Simulation summary

According to HSE06 on r2SCAN geometries, As-site P at the 90° Ga-core Shockley partial in cubic gallium arsenide [No. 216] (Burgers vector 1/6⟨112⟩, line along ⟨110⟩, glide plane (111), core structure: glide set, with the double-period reconstruction, one defect per 16.0 Å of line) (remark: the same calculation in r2SCAN missed its lab check in Si) has a defect–dislocation binding energy at EF = EV + 0.45 eV, positive for attraction of 0.13 eV and a defect–dislocation binding energy at EF = EV + 1.19 eV, positive for attraction of 0.10 eV.
At the r2SCAN+rVV10 on r2SCAN geometries level, one extra Co atom in carbon-doped silicon oxide (SiCOH) with a 1:3 methyl-to-Si ratio (mean of per-cell minimum-energy sites) (remark: not checked against measurements; the glass is a bond-switching model) shows an E(2+/1+) - E_VBM of 1.51 eV, an E(1+/0) - E_VBM of 3.96 eV and an acceptor ionization energy (0/1-) of 4.81 eV.
At the r2SCAN+rVV10//rev-vdW-DF2 level, the reaction Rh(C2H4)2(acac)* → Rh(C2H4)2* + acac* on Rh(211) precovered with 1.7 acac per nm² (1.78 nm² cell, acac: acetylacetonate) (remark: the same calculation in rev-vdW-DF2 missed its lab check on clean surfaces' barriers; a lower path may have been missed; DFT didn't follow the whole path; the slab's lower magnetic state isn't used) shows a forward activation barrier from the adsorbed reactant of 0.69 eV.
At the binary-encounter-Bethe (BEB) theory on G0W0 levels//ωB97X-D3(BJ) level, gaseous ZrCpF2 (name: (cyclopentadienyl)difluorozirconium) (remark: not checked against measurements) shows a maximum total ionisation cross section by electron impact of 18.2 Å² and an electron energy at the peak of the ionisation cross section of 82 eV.
According to ωB97M-V/SMD//B3LYP-D4, the aqueous cleavage of the Hf-O bond of Hf(OH)3-OHf(OH)3 (a cluster model of HfO2) by oxalic acid (3 further explicit waters, etchant at 1 mol/L, a path on which the metal first binds the new group) (remark: this method missed its lab check; includes the metal's uptake of water; the metal may hold too few waters; forms with a further bridge, which can be much lower, were left out) has a relative electronic energy of TS2 (Hf–O bond forming, separated reactants = 0) of -207.8 kJ mol⁻¹ and an electronic energy change from the separated reactants to transition state 3 (Hf-O bond dissociation) of -216.2 kJ mol⁻¹.
At the r²SCAN level, an O vacancy capturing one H in amorphous In-Si-O (In:Si = 5:1) (site mean) (remark: a learned potential made the glass; not checked against measurements; leaves out levels buried in the valence band, so may be too shallow; some of its traps are shallow in r2SCAN, and may ionise in a larger cell) shows a filled Kohn-Sham defect level relative to the conduction band minimum, charge -1 of -0.13 eV.
At the RPBE level, Ti(0001)-supported Re5 cluster (not reacted with the substrate) (remark: the same calculation in r2SCAN+rVV10 missed its lab check; the slab's magnetism may be an artefact) shows a relative energy of the upright or heaped isomer with respect to the flat-lying isomer of 1.88 eV.
At the r²SCAN level, an antimony-for-zinc substitution (SbZn) in zinc telluride (net magnetization 1 μB (q = 0), 0 μB (q = -1)) (remark: such energies were too low in their lab check) shows a vertical absorption energy for exciting an electron from the defect at charge -1 to the conduction band of 1.11 eV and a vertical emission energy for radiative capture of a hole by the defect in charge state -1 of 0.69 eV.
According to HSE06 on r2SCAN geometries, an O atom (bonded to 3 In and 1 Zn; 1.86 Å from the defect) at an O vacancy (charge +2; the missing O was bonded to 2 In and 2 Zn; nearest metals In at 2.1 Å, Zn at 2.4 Å, In at 2.6 Å, Zn at 2.8 Å and Zn at 2.8 Å) in amorphous oxide with a metal composition of In:Ga:Zn = 5:1:3 (remark: such values missed their lab check; a learned potential made the glass; includes a lasting rearrangement of the glass) has a C_Q(¹⁷O) of 2.66 MHz.
According to PW6B95-D3(BJ)//ωB97X-D3(BJ), the reaction WO₂Cl₂(g) + SiH₂Cl₂(g) → WO₂(SiHCl₂)Cl(g) + HCl(g) (remark: not checked against measurements) has a heat of reaction ΔH at 298 K of 118.3 kJ mol⁻¹.
According to r2SCAN on HSE06 geometries, C on O's site next to Ta on Hf's site in monoclinic HfO2 [P21/c] (charge 0, spin 1/2, on the O site with 4 Hf at a mean 2.20 Å, about C1 symmetry, nucleus: O with 3 Hf at 2.14 to 2.24 Å and 1 Ta at 2.22 Å, 2.53 Å from the atom with the most spin) (remark: this charge is never the stable one; in a test radical the isotropic part was over 25% off the all-electron value) has a ¹⁷O hyperfine coupling (Axx + Ayy + Azz)/3 of -29.7 MHz and a ¹⁷O dipolar hyperfine coupling T (A∥ = a_iso + 2T) of -10.2 MHz.
According to LAK on r2SCAN geometries, ZnTe (F-43m) with Cl on 3.12% of the Te sites (5.6×10²⁰ cm⁻³) (periodic array of neutral dopants, at the undoped r2SCAN+rVV10 lattice, no spin-orbit coupling) (remark: not checked against measurements; its carriers are neither clearly free nor bound; the conduction band edge is ill-defined) has a shift of the lowest split CBM level upon doping of -0.366 eV, an unfolding weight of the lowest-energy CBM sublevel of 54 %, a shift with doping of the next-to-lowest level of the split conduction band minimum (CBM) of 0.118 eV and a spectral weight carried by the second-lowest level arising from the conduction-band-edge splitting of 41 %.
At the ωB97M-V/SMD//B3LYP-D4 level, H₃PO₄-mediated Cd–S bond scission in the CdS model cluster Cd(OH)(H₂O)₂-SH in water (microsolvated by 3 additional H2O, c(etchant) = 1 mol/L, direct path without an adduct) (remark: this method missed its lab check; includes the metal's uptake of water; the metal may hold too few waters) shows an electronic energy ΔE of the prereaction complex referenced to the free reactants of -138.9 kJ mol⁻¹, an electronic energy of the transition state relative to the separated reactants (2 Cd-O bonds form and Cd-S breaks) of -81.4 kJ/mol and a ΔE_elec of the product complex vs. separated reactants of -82.7 kJ mol⁻¹.
According to DD-RSH-CAM, a rhenium-for-aluminum substitution (ReAl) in cubic ordered Ga₀.₈₇₅Al₀.₁₂₅As [No. 216] (atomically ordered alloy) (remark: spin-orbit coupling matters here, and is left out; less sure for a partly filled d or f shell; a charge may not be stable) has an acceptor ionization energy (0/1-) of 1.60 eV and an E_CBM - E(0/1-) of 0.10 eV.
According to PBEsol ΔSCF on r2SCAN+rVV10 geometries, an O atom (bonded to W, and to Al of the surface) of intact adsorbed WOCl4 on bare α-Al2O3(0001) (coverage 0.73 per nm²) (remark: its lab check passed, but had no case like this; partly dissociated, with a bond stretched by over 18%; at best metastable, as a reacted form is lower; a bond of the surface opens; less sure, as electrons probably drifted into a level that the hole pulls down) has an O 1s binding energy (referenced to the vacuum level of the adsorbate-free surface, calibrated to one measured line) of 537.48 eV and an EB(O 1s) − EB(substrate O 1s) of 2.02 eV.
At the r2SCAN + Kubo-Greenwood on PBEsol geometries level, randomly placed Ti atoms on Sc sites in Al3Sc [Pm-3m] (12.0 per 100 lattice sites, or 48% of the Sc sites, atoms at rest, averaged over directions) (remark: the extrapolation to zero broadening is over 20% unsure) shows a residual resistivity ρ0 of 17.2 uOhm cm and a ρ_res/c (c = defect concentration) of 1.4 μΩ cm per % of sites.
At the r²SCAN level, diffusion of the Nb_Ta-V_Ta complex in B1 tantalum carbide (path: the lowest for long-range travel) (remark: a rival form or path lies close; not checked against measurements) shows a lowest eigenvalue of the saddle-point elastic dipole tensor relative to the orientation-averaged ground state (positive for lattice expansion) of 2.8 eV, a middle eigenvalue of ΔP = P_saddle − ⟨P_ground state⟩, with ⟨ ⟩ the average over orientations (positive for lattice expansion) of 10.1 eV and a largest eigenvalue of ΔPij = Pij(saddle) − ⟨Pij(ground state)⟩ averaged over orientations (positive for lattice expansion) of 35.7 eV.
According to r2SCAN+rVV10, the band of the bend of CH bonded to two C and Ir (the 6th highest in wavenumber of 6 such; 3 modes per cell) at the reacting site after the step RuCp2 → Ru(C5H5)* + C5H5* on Ir(111) covered by a quarter monolayer of fcc-hollow O in a (2×2) structure (1.0 nm² supercell) (remark: the product may have lower forms) has a contribution of the assigned motion to the band of 77 %.
According to ωB97M-V/SMD//B3LYP-D4, the aqueous cleavage of the Si-O bond of Si(OSiH3)2(O⁻)-OSiH3 (a cluster model of SiO2 in an alkali) by acid hydrolysis with H3O⁺ (1 M etchant, 3 more waters treated explicitly, associative channel) (remark: this method missed its lab check) has a gas-phase electronic contribution to ΔG‡ at 25 °C of 61.4 kJ mol⁻¹, a solvation contribution to the Gibbs free energy of activation (implicit solvent, 25 °C) of -15.5 kJ mol⁻¹, a ZPE part of the Gibbs barrier (25 °C) of 7.7 kJ mol⁻¹, a thermal enthalpy contribution to ΔG‡ at 25 °C of -8.5 kJ mol⁻¹ and an entropic component of the activation free energy (−TΔS, 25 °C) of 21.1 kJ mol⁻¹.
According to ωB97M-V/SMD//B3LYP-D4 with no outer waters, aqueous [PtI(H2O)3]⁺ (square planar, singlet) has a highest occupied orbital eigenvalue εH of -8.997 eV, a LUMO level (possibly a diffuse orbital) of -0.381 eV, a solvation energy ΔE_solv in implicit solvent of -343.3 kJ mol⁻¹ and a dipole moment (origin at the center of mass) of 13.65 D.
According to HSE06 ΔSCF on r2SCAN+rVV10 geometries, a surface Zn atom (bonded to 4 O; 1.2 Å below the adsorbate-free surface's top heavy atom; one of 3 alike) beside reacted SiHCl3 (split into Cl2HSi (on O) and Cl (on Zn)) on hydroxylated wz-ZnO(0001) (5.6 μ-OH nm⁻²) (adsorbed at a surface density of 0.92 × 10¹⁴ per cm²) (remark: its lab check passed, but had no case like this; the slab has an unscreened polarization field; the slab's own field lowers the top's lines by roughly 0.2 eV against the substrate's; its calibration, in a metal, may not carry over; other products may be lower) has a Zn 2p3/2 binding energy (referenced to the vacuum level of the adsorbate-free surface, calibrated to one measured line) of 1024.66 eV.
At the PBEsol level, the band of the bend of GeH bonded to three Ge (4 modes per cell) at the reacting site after the step SiH4(g) → SiH3* + H* (at two bonded surface atoms (bare Ge and bare Ge)) on (110)-oriented germanium with hydrogen surface termination outside the reaction site (1.4 nm² supercell) (remark: not checked against measurements; the product may have lower forms) shows an IR band intensity per simulation cell (electric field along the surface normal) of 2.3 km/mol.
At the r²SCAN level, a Zn atom (bonded to 4 O; 3.36 Å from the defect) at an O vacancy (charge 0; the missing O was bonded to 3 Ga; nearest metals Ga at 1.5 Å, Ga at 1.9 Å, Ga at 2.2 Å, Ga at 3.1 Å and Zn at 3.4 Å) in gallium zinc oxide (amorphous, 2 Ga per 1 Zn) (remark: not checked against measurements; a learned potential made the glass; includes a lasting rearrangement of the glass; with the core hole its sign may differ) shows an initial-state Zn 1s core-level binding energy shift relative to the Zn average in the defect-free film of 0.03 eV and an initial-state Zn 1s core-level shift (CLS) from the same atom's binding energy in the pristine structure of 0.15 eV.
At the r2SCAN on HSE06 geometries level, a silver-for-gallium substitution (AgGa) in β-gallium oxide (charge +1, spin 1/2, on the Ga site with 6 O at a mean 2.00 Å, about C1 symmetry, nucleus: O with 2 Ga at 1.85 to 1.95 Å and 1 Ag at 2.15 Å, with the most spin) shows a CQ(¹⁷O) of 6.43 MHz and a net unpaired spin inside the atomic Voronoi polyhedron of 0.313 electrons.